amorphous ternary oxide containing gallium and zinc in a mole ratio of 1 to 2, O atom (bonded to 4 Zn; 3.18 Å from the defect) at interstitial H (charge -1; as a hydroxyl; nearest metals Ga at 2.4 Å, Zn at 2.4 Å, Zn at 2.5 Å, Zn at 2.6 Å and Zn at 2.7 Å) by HSE06 on r²SCAN geometries (remark: such values missed their lab check; a learned potential made the glass; metals trap two of the electrons, and in HSE06 such forms are almost never as stable as charge +1) => ¹⁷O QCC (C_Q) 2.92 MHz
wurtzite zinc oxide, Vac_Zn–N_O, M_tot = 0 μ_B at q = +3, M_tot = 1 μ_B at q = +2, metastable state at q = +2 by DD-r²SCAN (remark: it has rearranged away from the named sites; the same atoms are lower as another defect; one charge is never the lowest (negative U); such barriers missed their lab check, and real ones can be far lower) => ΔEb for hole capture, q = +2 (classical, from potential energy curves along the configuration coordinate) 0.01 eV
inward migration of sulfur at the stepped (10-15) surface of ruthenium, from the most stable adsorbed state of S to its most stable absorbed state at depth ≤ 2.15 Å, at 1.0 atoms/nm² by BEEF-vdW on rescaled rev-vdW-DF2 geometries (remark: not checked against measurements; the saddle leads to a state with a displaced host atom) => overall ΔE‡ (no ZPE correction) 4.55 eV
gas-phase reaction between SiH2I2 and SiF2 yielding the insertion product SiH2ISiF2I by PBE0-D3(BJ)//ωB97X-D3(BJ) (remark: the same calculation in ωB97M-V missed its lab check on activation energies) => ΔH‡ (298 K, singlet path, vs. separated reactants) 28.6 kJ/mol
elementary step CH3C(O)CHC(CH2)O* → CH2C(O)CHC(CH2)O* + H* at the Al/Ru-terminated (110) surface of RuAl by harmonic transition-state theory on RPBE//rev-vdW-DF2 => log10 kf(200 °C) in s⁻¹ 9.2, log10 kf(300 °C) in s⁻¹ 9.8, log10 kf(400 °C) in s⁻¹ 10.2, log10 of the reverse rate coefficient in s⁻¹ per surface site at 300 °C, for unit coverages of the reacting species 9.2
reaction Ti(N(CH3)2)3Cp(g) + 5/2 SiH2Cl2(g) → TiSi2(s) + CpH(g) + 3 CH3NCH2(g) + 1/2 SiCl2(g) + 3/2 H2(g) + 4 HCl(g) by optB88-vdW//rev-vdW-DF2 (remark: this method missed its lab check, putting depositions too far uphill) => ZPE-uncorrected reaction energy (electronic energies only) 8.37 eV, reaction free energy at 200 °C with each gas at 1 bar 3.43 eV, reaction free energy at 300 °C with each gas at 1 bar 2.52 eV, reaction free energy at 400 °C with each gas at 1 bar 1.62 eV
gas-phase dissociative electron attachment e⁻ + MgPh2 → MgPh⁻ + Ph by ωB97M-V//ωB97X-D3(BJ) (remark: not checked against measurements) => 0 K thermochemical limit for the reaction 1.97 eV
amorphous ternary oxide containing indium and gallium in a mole ratio of 1 to 2, Ga atom (bonded to 5 O; 2.64 Å from the defect) at interstitial H (charge +1; as a hydroxyl; nearest metals Ga at 2.5 Å, Ga at 2.6 Å, Ga at 2.8 Å, Ga at 2.9 Å and In at 3.1 Å) by LAK on r²SCAN geometries (remark: such values missed their lab check; a learned potential made the glass; includes a lasting rearrangement of the glass) => C_Q(⁷¹Ga) 15.6 MHz
gaseous Ge(NHMe)4, name: tetrakis(methylamino)germane by binary-encounter-Bethe (BEB) theory on G0W0 levels//ωB97X-D3(BJ) (remark: not checked against measurements) => E(σ_max) for electron-impact ionization 73 eV
rutile GeO2 (P42/mnm), Co on Ge's site, net spin 2 μB at charge -1 and 3 μB at charge -2, in a metastable form at charge -1 by DD-r²SCAN (remark: a lower electronic state was found) => mass-weighted displacement ΔQ between charge states -1 and -2 1.24 amu^½ Å, maximum displacement of any atom between the q = -1 and q = -2 geometries 0.12 angstrom
cubic diamond (carbon), Mg_C–B_C, charge +1, spin 1, about C3v symmetry, nucleus: C with 3 C at 1.48 to 1.50 Å and 1 Mg at 1.92 Å, with the most spin, mean of 3 alike by HSE06 => A(¹³C) principal value (smallest in magnitude) 13.0 MHz, ¹³C hyperfine principal value A2 (intermediate in magnitude) 13.5 MHz, principal ¹³C hyperfine coupling constant of largest magnitude 89.0 MHz, core-polarization contribution to the ¹³C isotropic hyperfine coupling constant -29.5 MHz
tetragonal (P42/nmc) HfO2 with Tm on 6.25% of the cation sites and compensating vacancies on 1.56% of the O sites, stress-free, one quasi-random Hf30Tm2O63 cell by PBEsol (remark: the same calculation in r2SCAN+rVV10 missed its lab check; linear only in small fields; functionals disagree widely) => mean static dielectric constant at fixed strain 59.1, lowest principal static dielectric constant at constant strain 21.0, middle principal static relative permittivity at fixed strain 76.5, largest principal static relative permittivity ε^S 79.8
monoclinic zirconium dioxide, Hf_Zr–C_O, charge +4, at a 3-fold site of O, C1 symmetry, local vibrational mode: the highest of 3 by r2SCAN (remark: the structure may be metastable in r2SCAN) => KE(defect C)/KE(mode) 0.61, fractional contribution to the kinetic energy of the mode from one oxygen atom located 1.30 Å from the defect carbon 0.29, fractional contribution to the kinetic energy of the mode from one oxygen atom located 1.32 Å from the defect carbon 0.09
the gas-phase dissociative electron attachment e⁻ + MgPhCl → MgCl⁻ + Ph by r²SCAN-D4//ωB97X-D3(BJ) (remark: not checked against measurements) => 0 K thermochemical limit for the reaction 1.38 eV
bare TiO2 anatase (101) surface, surface O atom (bonded to 2 Ti, and to Al of the adsorbate; 0.1 Å above the adsorbate-free surface's top heavy atom; one of 2 alike) beside the adsorbed product of the step AlMe2* → AlMe* + Me* (earlier: AlMe3 monomer dissociates at its bond to Me), surface coverage 0.86 nm⁻² by PBEsol ΔSCF on r²SCAN+rVV10 geometries (remark: its lab check passed, but had no case like this; the product may have lower forms) => binding energy Eb of the oxygen 1s level with respect to the vacuum level of the surface without adsorbates (calibrated to one measured line) 535.96 eV, O 1s core-level shift with respect to the substrate line 0.29 eV
hydroxyl-covered monoclinic HfO2(-111) with OH densities of 2.3 nm⁻² (terminal) and 2.3 nm⁻² (bridging), N atom (in C2CoNO3; bonded to O and Co) of the adsorbed product of the step Co(CO)3(NO) → Co(CO)2(NO)* + CO, surface coverage 0.76 nm⁻² by r²SCAN ΔSCF on r²SCAN+rVV10 geometries (remark: its lab check passed, but had no case like this; the product may have lower forms; less sure, as electrons probably drifted into a level that the hole pulls down) => binding energy Eb of the nitrogen 1s level with respect to the vacuum level of the surface without adsorbates (calibrated to one measured line) 406.63 eV
wurtzite aluminum nitride (P63mc), vanadium-on-Al substitution, charge 0, spin 1, about C3v symmetry, nucleus: N with 3 Al at 1.87 to 1.89 Å and 1 V at 1.97 Å, 1.97 Å from the atom with the most spin, mean of 3 alike by DD-PBE0 on HSE06 geometries => isotropic hyperfine parameter A_iso of ¹⁴N -2.90 MHz, nitrogen-14 anisotropic hyperfine parameter (A∥ − a)/2 -0.41 MHz, ¹⁴N nuclear quadrupole coupling constant -0.21 MHz, Voronoi spin population of the atom 0.019 electrons
zinc-blende InP (F-43m), P on In's site next to S on P's site, charge +1, C3v symmetry, local vibrational mode: the 3rd highest of 6 found about its light atoms, 2-fold degenerate, in a phonon gap by HSE06 at r²SCAN's lattice (remark: its lab check passed, but had no case like this; further local modes may be missing) => vibrational wavenumber in the harmonic approximation using a cell with 64 sites and a single k point 286 1/cm
breakdown of Mo(CH2CHCH2)3(CH2CHCH)* into Mo(CH2CHCH2)3* and CH2CHCH* on an Mo(110) surface carrying a preadsorbed O layer of 9.1 atoms per nm², slab cell with a surface area of 1.75 nm² by rev-vdW-DF2 => Mo-C bond length in the transition state (breaking bond) 2.81 angstrom, absolute value of the transition-state imaginary frequency, frozen slab 51 1/cm, Q_ads^TS (Bader, net) -1.39 e, ZPE correction to the forward barrier -0.11 eV
β-Si3N4(10-10) with 4.5 NH2 and 4.5 NH per nm², band of the antisymmetric N-C stretch of CH3 bonded to N (3 modes per cell) at the reacting site after the step N-H* + Hf(NMe2)4 → N-Hf(NMe2)3* + HNMe2, 1.3 nm² cell by r²SCAN+rVV10 (remark: the product may have lower forms) => average bond length for the stretching mode 1.445 angstrom, longitudinal interatomic force constant (Cartesian IFC) of the bond 20.5 eV/Å²
HF cleavage of the Si-O bond in Si(CH2CH2CF3)(OH)2-OSiH3, a cluster model of a low-k film or silane monolayer, in aqueous solution, 3 additional explicit water molecules, 1 M etchant, associative pathway, not the lowest path found by ωB97M-V/SMD//B3LYP-D4 (remark: this method missed its lab check) => Gibbs free energy barrier at 25 °C (largest rise from the reactants or any preceding minimum) 68.1 kJ/mol
diffusion of Ga along the Rh(111)–α-Al2O3(0001) coincidence boundary, Al2O3 being Al-terminated, 3:1 lattice match, 30° rotation, strains of -2.2% and -2.2% in Al2O3 by PBEsol (remark: the same calculation in r2SCAN missed its lab check; an idealized interface; the cell's two interfaces act on each other across the thin layer) => Q along [-101] (formation + migration) 2.09 eV, Q along [1-21] (formation + migration) 2.09 eV, minimum activation energy over directions, referenced to bulk diffusion -1.62 eV, activation energy of the triple product sδD_gb minus that of bulk diffusion (easiest direction) -1.91 eV
zinc-blende AlAs (F-43m), C on As's site next to a vacancy of As, charge 0, Cs symmetry, local vibrational mode: the 6th highest of 11 found about its light atoms, mostly of atoms other than the defect's C, in a phonon gap by r2SCAN (remark: its lab check passed, but had no case like this; the defect has a further local mode, which wasn't calculated) => ω_harm 305 1/cm
missing O atom with 2 H atoms added, near the boundary of amorphous HfO2 on amorphous Al2O3, at a depth of 0.1 Å in amorphous Al2O3 from interface 1 by r2SCAN (remark: one site in one model; a metastable level in HSE06; includes a wider rearrangement of the stack; the same calculation in HSE06 missed its lab check) => (+1/0) charge transition level above the VBM of amorphous HfO2 1.37 eV
the reaction Rh(acac)(cod)* → Rh(cyclo[CCH2CH2CHCHCH2CH2CH])(acac)* + H* on Rh(211) precovered with 7.9 O per nm², 1.78 nm² cell, acac: acetylacetonate, cod: 1,5-cyclooctadiene by harmonic transition-state theory on optB88-vdW//rev-vdW-DF2 (remark: the same calculation in rev-vdW-DF2 missed its lab check on clean surfaces' barriers; the surface itself rearranges; any barrier to entering the layer is left out; may be too fast, as any rise to the separated fragments isn't counted) => log10 of the reactive sticking probability at 300 °C, assuming no blocking by the layer 0.0
reaction AlH(CH3)2* → AlH(CH3)* + CH3* on Al-terminated γ-TiAl(110) precovered with 3.7 CH3CH(CH3)O per nm², slab cell with a surface area of 1.37 nm² by rev-vdW-DF2 (remark: this method missed its lab check on clean surfaces' barriers; an adsorbed state may be short-lived; the layer rearranges into a higher form than its reference, and a lower one may exist; the search may have missed a lower arrangement of the layer; the barrier may be far too high, as the top wasn't joined to the reactant; no saddle, as the path falls straight to the products; further bonds break past the saddle) => activation energy along the proposed path, from the adsorbed reactant 0.80 eV
amorphous ternary oxide containing indium and gallium in a mole ratio of 1 to 5, O atom (bonded to 1 In and 2 Ga; 2.66 Å from the defect) at an O vacancy (charge 0; the missing O was bonded to 3 Ga; nearest metals Ga at 1.5 Å, Ga at 1.7 Å, Ga at 1.9 Å, Ga at 3.6 Å and Ga at 3.6 Å) by r2SCAN (remark: not checked against measurements; a learned potential made the glass; with the core hole its sign may differ) => O 1s BE shift (initial state only) vs. mean O BE of the defect-free film -0.41 eV, O 1s BE shift (initial state only, same atom, defective minus pristine) 0.21 eV
gaseous RhH(CO)4, name: tetracarbonylhydridorhodium by G0W0@ωB97X-D3(BJ)//ωB97X-D3(BJ) (remark: not checked against measurements) => BE of occupied level 1 (levels counted from the highest, degeneracies grouped) 8.9 eV, BE of occupied level 2 (levels counted from the highest, degeneracies grouped) 10.7 eV, BE of occupied level 3 (levels counted from the highest, degeneracies grouped) 11.7 eV, BE of occupied level 4 (levels counted from the highest, degeneracies grouped) 15.6 eV, BE of occupied level 5 (levels counted from the highest, degeneracies grouped) 16.1 eV, BE of occupied level 6 (levels counted from the highest, degeneracies grouped) 16.2 eV
reaction of HF with In(OH)2(H2O)–AsH2 (model compound for InAs) that cleaves the In–As linkage in aqueous solution, 1 explicit waters added, 1 mol/L etchant, incoming group attaches to the metal first by ωB97M-V/C-PCM//B3LYP-D4 (remark: this method missed its lab check; includes the metal's uptake of water; the metal may hold too few waters) => relative Gibbs energy of the post-reaction complex (25 °C, separated reactants as zero) 25.2 kJ/mol
germanium-I, B_i defect, charge state +1 by HSE06 (partly with r²SCAN force constants) + T-matrix (remark: not checked against measurements; from a small supercell, whose images affect the defect strongly) => lowest resonance frequency of phonon scattering from scattering phase shifts, sharp and broad resonances alike 2.6 THz
α-quartz silica (P3221), Na_i–N_O, charge +1, spin 1/2, about C1 symmetry, nucleus: N with 2 Si at 1.72 to 1.73 Å and 1 Na at 2.43 Å, part of the defect and with the most spin by HSE06 => principal component of A(¹⁴N) with the smallest absolute value -15.1 MHz, ¹⁴N A-tensor eigenvalue of intermediate magnitude -15.7 MHz, ¹⁴N hyperfine A-tensor eigenvalue with the largest absolute value 105 MHz, core polarisation term of the ¹⁴N isotropic HFCC -39.2 MHz
TiN(111) slab capped by a complete layer of NH in place of the next N plane, F atom (bonded to Ti of the surface; one of 2 alike) of reacted ClF3 (split into ClF2 (on Ti) and F (on Ti)), surface coverage 1.08 nm⁻² by RPBE ΔSCF on r²SCAN+rVV10 geometries (remark: its lab check passed, but had no case like this; an idealized termination; other products may be lower) => F 1s binding energy (referenced to the Fermi level, calibrated to one measured line) 684.05 eV